First-principles data

According to HSE06+D3(BJ), Se (C222_1, #20) has a directional harmonic mean hole mass ⟨1/m_h*⟩⁻¹ of 0.842 mₑ. Measurements on Se (trigonal, P3121) find a hole mass of 1.4 m_e (density-of-states).
At the HSE06+D3(BJ) level, a two-dimensional crystal of CuSO4 (P2_1/m, #11) (2L) (remark: not the ground state; doubtful) shows a directional harmonic mean hole mass ⟨1/m_h*⟩⁻¹ of 2.259 mₑ.
According to r²SCAN+D3(BJ), a sheet of Bi2Sb4Se3Te6 (Cm) (2 layers) has a directional harmonic mean hole mass ⟨1/m_h*⟩⁻¹ of 0.459 mₑ.
At the SCAN+rVV10 level, Mg2NH (Fd-3m) (remark: doubtful) shows a directional harmonic mean hole mass ⟨1/m_h*⟩⁻¹ of 1.165 mₑ.
According to MS2, SrSiAs2 (I-42d) has a directional harmonic mean hole mass ⟨1/m_h*⟩⁻¹ of 0.317 mₑ.
At the MVS level, ordered InP0.4As0.6 (I-4m2, #119) shows a directional harmonic mean hole mass ⟨1/m_h*⟩⁻¹ of 0.208 mₑ.
According to r²SCAN+rVV10, ordered SnTe0.625S0.375 (Cm, #8) has a directional harmonic mean hole mass ⟨1/m_h*⟩⁻¹ of 0.425 mₑ and a mixing enthalpy with respect to Pnma SnS and Pnma SnTe of 31.67 meV atom⁻¹.
At the optPBE-vdW level, Sn2SeSC2N2F2 (Pmn2_1, #31) (remark: doubtful) shows a directional harmonic mean hole mass ⟨1/m_h*⟩⁻¹ of 1.527 mₑ.